1. strontium copper arsenide SrCu2As2 (space group #139), neutral nitrogen at an interstitial site, calculated in a cell of 25 atoms: LDA N(E) within ~0.4 eV of EF 0.338 states/eV per atom
2. (110)-oriented 3C-SiC surface, 7.7 Å layer with hydrogen surface passivation: PBE+D3(BJ) (remark: doubtful: it includes the strain energy of another functional's geometry) γ (relative to bulk and molecular H2) 0.218 J/m²
3. ordered GaP0.4As0.6 (space group #160): GGA-PBEsol formation energy from the elements -0.34 eV/atom
4. titanium tantalum germanide TiTaGe2 (space group #38), (010) face, 4.5-Å-thick slab: GGA-PBE surface formation energy 1.57 J/m²